Simulation summary

At the r²SCAN0 level, CdI2-type PdTe₂ shows a computed E_g of 0.00 eV. Measurements on it find a band gap of 0 eV (C6, a metal, no gap).
At the PBE+D3 level, rock-salt EuO shows a computed E_g of 0.00 eV. Measurements on it find a band gap of 1.12 eV (between 4f and 5d states).
At the optB88-vdW level, TlAsS₂ in P2₁/c shows a computed E_g of 1.55 eV. When it is measured, the band gap is 1.8 eV (lorandite).
At the HSE06+D3 level, Cs5P5Se12 in P-4 shows a computed E_g of 2.20 eV. As measured, it has an optical gap of 2.17 eV (approximate absorption edge).
According to r²SCANh, Cs₂AgSbCl₆ double perovskite in Fm3̄m has a computed E_g of 2.21 eV.
At the r²SCAN0 level, Lu₂O₃ in Ia3̄ shows a computed E_g of 6.41 eV. Experiment gives it a band gap of 5.8 eV (cubic).
According to HSE06, zinc-blende GaSb in F-43m (on the r2SCAN+rVV10 structure) has a computed E_g of 0.85 eV. As measured, it has a band gap of 0.7 eV (ZnS type, 298 K).
At the G0W0 from r²SCAN level, Cs₃Sb₂Br₉ in P3̄m1 (based on the r²SCAN-rVV10 crystal structure) shows a computed E_g of 3.20 eV. As measured, it has a band gap of 2.36 eV (trigonal).